Computed values

CoNiPt2 (P-6m2) by SOGGA → ΔEf -0.02 eV per atom
W3TiS7Te (P3m1) by SOGGA (remark: doubtful: it includes the strain energy of another functional's geometry) → ΔEf -0.85 eV per atom